[r2SCAN+rVV10 with HSE06 band edges] XeIF₇(001) [I4/m]/Cu₂ZnGeS₄(001) [I-42m] junction: valence offset (film less substrate) = -3.43 eV, conduction offset (film less substrate) = -0.40 eV
[r2SCAN+rVV10 with HSE06 band edges] BiGaO₃(001) [Pcca]/Sb₂S₃(100) [Pnma] junction: valence offset (film less substrate) = -1.53 eV, conduction offset (film less substrate) = -0.37 eV
[r2SCAN+rVV10 with HSE06 band edges] R-3m BaTiF6(01-12) on F-43m CdS(110): valence offset (film less substrate) = -4.04 eV, conduction offset (film less substrate) = 0.48 eV
[r2SCAN+rVV10 with HSE06 band edges] InN(11-20) [P6₃mc]/BP(111)B [F-43m] junction: valence offset (film less substrate) = -0.54 eV, conduction offset (film less substrate) = -1.81 eV
[r2SCAN+rVV10 with HSE06 band edges] ZnGa₂Te₄(100) [I-4]/Ba₂In₂O₅(100) [Ima2] junction: valence offset (film less substrate) = 0.06 eV, conduction offset (film less substrate) = -0.58 eV
[r2SCAN+rVV10 with HSE06 band edges] AlInN₂(010) [Pmc2₁] [wurtzite (10-10)]/Ta₃N₅(110) [Cmcm] junction: valence offset (film less substrate) = -0.79 eV, conduction offset (film less substrate) = -0.51 eV
[r2SCAN+rVV10 with HSE06 band edges] TiO₂(110) [P4₂/mnm]/InP(110) [F-43m] junction: valence offset (film less substrate) = -1.67 eV, conduction offset (film less substrate) = 0.32 eV
[r2SCAN+rVV10 with HSE06 band edges] NdOCl(001) [P4/nmm]/MgO(100) [Fm-3m] junction (remark: 4f levels left out): valence offset (film less substrate) = -1.94 eV, conduction offset (film less substrate) = -2.70 eV